DFT results

ZrTiSnS6 in P3m1, Ga substituting for Ti, 1 in 4 | HSE06+D3(BJ) (remark: doubtful) | total spin moment per cell 0.500 μ_B | largest atomic spin magnetic moment 0.079 μ_B
Bi2O2Se in I4/mmm, Be(Bi) center, 1 in every 10 substituted | LDA (remark: doubtful) | total spin moment per cell 0.006 μ_B | largest atomic spin magnetic moment 0.000 μ_B
ilmenite-type SnZnO3, Co(Zn) center, 1 in every 8 substituted | PBEsol+U | total spin moment per cell 3 μ_B | largest atomic spin magnetic moment 2.722 μ_B
IrK2Br6 in C2/m, neutral Br(Ir) center, 36-atom simulation cell | PBEsol (remark: doubtful) | total spin moment per cell 0.213 μ_B
HfBaAs2O8 in P-3, Ge(As) center, 1 in every 6 substituted | WC | total spin moment per cell 1 μ_B | largest atomic spin magnetic moment 0.521 μ_B
HfS3 in P21/m, La(Hf) center, 1 in every 8 substituted | rVV10 | total spin moment per cell 1 μ_B | largest atomic spin magnetic moment 0.072 μ_B
HfMgN2 in I41/amd, Au(Mg) center, 1 in every 8 substituted | TPSS (remark: doubtful) | total spin moment per cell 0.376 μ_B | largest atomic spin magnetic moment 0.130 μ_B
monoclinic NbAlO4 in C2/m, Re(Nb) center, 1 in every 6 substituted | revTPSS | total spin moment per cell 2 μ_B | largest atomic spin magnetic moment 1.412 μ_B
ilmenite-type TiNiO3, P(Ti) center, 1 in every 8 substituted | WC (remark: not the ground state) | total spin moment per cell 15 μ_B | largest atomic spin magnetic moment 1.489 μ_B
AlGaInN3 in P63mc, neutral V(N) center (next to 1 Ga and 3 In), 48-atom simulation cell | r2SCAN (remark: doubtful) | total spin moment per cell 0.375 μ_B | largest atomic spin magnetic moment 0.020 μ_B
TlLuS2 in R-3m, Cd(Tl) center, 1 in every 7 substituted | r2SCAN | total spin moment per cell 0.998 μ_B | largest atomic spin magnetic moment 0.294 μ_B
HgAg4Ge2S7 in Cc, Pt(Ag) center (site 4 of 4), 1 in every 8 substituted | r2SCAN | total spin moment per cell 1 μ_B | largest atomic spin magnetic moment 0.443 μ_B
Tl2FrCl3 in I4/mmm, neutral V(Cl) center (next to 1 Fr and 5 Tl), 30-atom simulation cell | LDA | total spin moment per cell 0.999 μ_B | largest atomic spin magnetic moment 0.102 μ_B
LaZn3N3 in P63/mmc, neutral Zn vacancy (3-fold site), 42-atom cell | PBEsol (remark: doubtful: the moment doesn't fit the electron count, so bands are partly filled on this k-mesh) | total spin moment per cell 1.5 μ_B | largest atomic spin magnetic moment 0.298 μ_B
wurtzite GaN, Te(Ga) center, 1 in every 18 substituted | SCAN+rVV10 | total spin moment per cell 0.934 μ_B | largest atomic spin magnetic moment 0.221 μ_B
beta-tellurium(VI) oxide, gold-for-tellurium substitution, x_Au = 25% | PBEsol+D3(BJ) | total spin moment per cell 1 μ_B | largest atomic spin magnetic moment 0.094 μ_B